Calculated properties

L10 PtHg, relaxed using the r2SCAN functional; r2SCAN with spin–orbit coupling; mean Fermi velocity: 11.3 ×10⁵ m/s